Computed values

Fe₃CoAs₄ (P2₁/m, no. 11) was studied in DFT (r2SCAN), where its magnetic moment per atom equals 0.0 Bohr magnetons per atom.
Within DFT (r2SCAN), ScTi₇Fe₈ (Pm3̄m, no. 221) is found to have a magnetic moment per atom of 0.0 Bohr magnetons per atom.
Within DFT (r2SCAN), Y₂Mn₂O₃Se₂ (I4/mmm, no. 139) is found to have a magnetic moment per atom of 0.0 Bohr magnetons per atom.
GeS₂ (Fd3̄m, no. 227) was studied in r²SCAN+rVV10, where its shear elastic modulus equals 42 GPa and its Young modulus equals 102 GPa. When GeS2 (amorphous) is measured, the shear modulus is 8.9 GPa and the Young's modulus is 20 GPa.
Within DFT (r2SCAN), Li3FeN2 (Ibam) is found to have an energetic preference for ferromagnetism over the lowest-lying alternative ordering of -747 meV per magnetic atom.
Within DFT (r2SCAN), Zr₁₆N₁₅ (Im3̄m, no. 229) is found to have a magnetic moment per atom of 0.0 Bohr magnetons per atom.
Rb₇Cu₆O₁₃ (Cmcm, no. 63) was studied in r²SCAN+U, where its atomic volume equals 20 Å³ per atom.
KBi₂ScHfOs₂O₁₂ (R3, no. 146) was studied in hybrid DFT (HSE06), where its theoretical band-gap energy equals 1.8 eV.
VO₂ (Cmcm, no. 63) was studied in r²SCAN+U, where its largest altermagnetic splitting between spin-up and spin-down bands equals 0.05 eV, its mean altermagnetic band splitting equals 0.011 eV and its stabilization energy of the best altermagnetic state over the best non-altermagnetic state equals 0.4 meV per magnetic atom.
CuGaO₃ (R3̄m, no. 166) was studied in DFT (r2SCAN), where its maximum local magnetic moment equals 0.99 μ_B, its spontaneous magnetization equals 0.00 T and its energetic preference for ferromagnetism over the lowest-lying alternative ordering equals -1 meV per magnetic atom.
Within hybrid DFT (HSE06), ZnSiO3 (Fmmm) is found to have a theoretical lowest direct bandgap of 5.49 eV.
TiV3O8 (P1) was studied in r²SCAN+U, by a search for non-collinear orders, where its net magnetisation with non-collinear spins allowed equals 3.00 μB per formula unit.
ZnGa(CN2)N (P2221) was studied in r²SCAN+rVV10, where its ρ equals 4.28 g/cm³, its formation energy ΔEcp relative to the most competing phases equals 81 meV atom⁻¹ and its atomisation energy per atom equals 4.74 eV atom⁻¹.
Within r²SCAN+rVV10, Cu2SeO6 (C2/m) is found to have a theoretical lowest direct bandgap of 0.50 eV.
Within DFT (r2SCAN), a (011)-oriented surface of MgB₁₂H₁₀ (Imma, no. 74) (remark: may be polar) is found to have a surface energy of 0.5 J m⁻².
WSe3 (P63/mcm) was studied in r²SCAN+rVV10, where its magnetic moment per atom equals 0.0 Bohr magnetons per atom.
Ca₃Sc (Pbcm, no. 57) was studied in DFT (r2SCAN), where its ρ equals 1.78 g/cm³, its formation energy ΔEcp relative to the most competing phases equals 28 meV atom⁻¹, its atomisation energy per atom equals 2.54 eV atom⁻¹ and its total DOS at the Fermi energy equals 1.07 per eV per atom.
A (100)-oriented surface of Fe₄Rh₃Pd (Im3̄m, no. 229) was studied in DFT (r2SCAN), where its surface energy equals 2.2 J m⁻².
Zn₂Ni₂O₃(O₂) (R3̄m, no. 166) was studied in r²SCAN+U, where its ρ equals 6.31 g/cm³ and its formation energy ΔEcp relative to the most competing phases equals 141 meV atom⁻¹.
Within r²SCAN+U, MgFeInO₄ (P2₁/m, no. 11) is found to have an atomic volume of 12 Å³ per atom.
NaSrVO₄ (Cmcm, no. 63) was studied in hybrid DFT (HSE06), where its theoretical band-gap energy equals 5.3 eV.
Within DFT (r2SCAN), TaMnSi₂ (Immm, no. 71) is found to have an atomic volume of 13 Å³ per atom.
Mo₈Ge (R3̄, no. 148) (no spin) was studied in DFT (r2SCAN), where its ΔEf equals 0.0 eV atom⁻¹.
CuPtSe₂ (P2₁/m, no. 11) was studied in r²SCAN+rVV10, where its ΔEf equals -0.3 eV atom⁻¹.